{"compound": "aluminum indium antimonide AlIn₃Sb₄", "space_group": "P4̄3m", "method": "PBEsol", "mixing energy relative to InSb and AlSb in the F4̄3m structure [meV/atom]": 5.639}